DFT results

1. AlBP2 [P-4m2]: PET-OMat-S (machine-learned potential) (remark: doubtful: the cell and its end members may not have kept one structure) energy relative to the composition-weighted average of BP and AlP in their F-43m forms 258.0 meV atom⁻¹
2. Al3BP4 [P-43m]: DFT-r2SCAN (remark: doubtful: it includes the strain energy of another functional's geometry) energy relative to the composition-weighted average of BP and AlP in their F-43m forms 172.8 meV atom⁻¹